Within LAK, WC-type NbN (+2.4% [11-20]/[0001] shear strain) is found to have a density of states N(E) averaged over approximately E_F ± 0.2 eV of 0.064 states/eV per atom, a strain energy of 4.235 meV per atom and a shear stress τ of 5.077 GPa.